{"formula": "PtNi3CuAl3", "sg": "P4mm", "xc": "DFT-PBEsol", "density of electronic states g(E) within roughly 0.4 eV on either side of the Fermi level [states/eV per atom]": 0.426}
{"formula": "Sc4InGa3N8", "sg": "P3m1", "case": "neutral Ga vacancy (site 2 of 3), 48-atom cell", "xc": "DFT-r2SCAN", "largest host-atom relaxation distance [Å]": 1.720}
{"formula": "YSc6Se8", "sg": "I4/mmm", "case": "Se-site S (6-fold site), 1 in 16", "xc": "DFT-PBEsol", "density of electronic states g(E) within roughly 0.4 eV on either side of the Fermi level [states/eV per atom]": 0.441}
{"formula": "nickel monoxide", "sg": "R-3m", "case": "Ni-site Sc, 1 in 14", "xc": "DFT-r2SCAN", "remark": "doubtful: the moment doesn't fit the electron count, so bands are partly filled on this k-mesh", "total spin magnetic moment of the cell [Bohr magnetons]": 1.987, "highest spin moment of any atom [Bohr magnetons]": 1.537}
{"formula": "Li2InGaSe4", "sg": "I-4", "case": "neutral In vacancy, 40-atom cell, from the pure elements", "xc": "MACE-MPA-0 (machine-learned potential)", "ΔEf [eV]": 3.83}
{"formula": "rhombohedral bismuth", "xc": "DFT (LDA)", "remark": "doubtful", "density of electronic states g(E) within roughly 0.4 eV on either side of the Fermi level [states/eV per atom]": 0.272}
{"formula": "MgSn2Sb2(0 1 0)", "sg": "Cmc21", "case": "8.6 Å film", "xc": "DFT-HSE06", "remark": "doubtful: this k-mesh is coarse for a metal", "conduction band minimum below the vacuum level [eV]": 4.27}
{"formula": "Sr5Se4Te", "sg": "I4/m", "xc": "MACE-MPA-0 (machine-learned potential)", "lowest optical phonon frequency at Γ (imaginary shown as negative) [1/cm]": 62.09}
{"formula": "TaIr4Al5", "sg": "P4/mmm", "xc": "SCAN+rVV10", "remark": "doubtful: it includes the strain energy of another functional's geometry", "ΔEf [eV per atom]": -1.01}
{"formula": "Au4Ag7", "sg": "P-6m2", "case": "neutral Au vacancy (10-fold site), 33-atom cell, Au-rich", "xc": "TM", "remark": "doubtful: it includes the strain energy of another functional's geometry", "ΔEf [eV]": 1.23}
{"formula": "ScPoBr", "sg": "Pmmn", "case": "neutral Br vacancy, 24-atom cell, from the pure elements", "xc": "rVV10", "ΔEf [eV]": 3.44}
{"formula": "Pd3Au2In2", "sg": "R-3m", "case": "neutral In vacancy, 28-atom cell, from the pure elements", "xc": "DFT-HSE06", "remark": "doubtful: it includes the strain energy of another functional's geometry", "ΔEf [eV]": 2.26}
{"formula": "Ta2TiC3", "sg": "P-3m1", "xc": "SCAN+rVV10", "density of electronic states g(E) within roughly 0.4 eV on either side of the Fermi level [states/eV per atom]": 0.295}
{"formula": "Ca3CrN3(0 0 1)", "sg": "Cmcm", "case": "10.0 Å film", "xc": "DFT-HSE06", "calculated band gap Eg [eV]": 1.22}
{"formula": "Hf2TiVTa4Ge4", "sg": "Amm2", "xc": "DFT (LDA)", "density of electronic states g(E) within roughly 0.4 eV on either side of the Fermi level [states/eV per atom]": 0.574}
{"formula": "MgYAuAg", "sg": "F-43m", "xc": "MS1", "remark": "doubtful: it includes the strain energy of another functional's geometry", "ΔEf [eV per atom]": -0.65}